Computed values

compound, space group, system, theory, mean Mg 2p3/2 core-level binding energy from core-hole calculations [eV], site-to-site spread in Mg 2p3/2 binding energy (max − min) [eV]
hexagonal HoMgAu, P-62m, element: Mg, "r²SCAN, with a core hole", 48.83, 0.00
Ho3Mg2P4, R-3m, element: Mg, "r²SCAN, with a core hole", 50.73, 0.00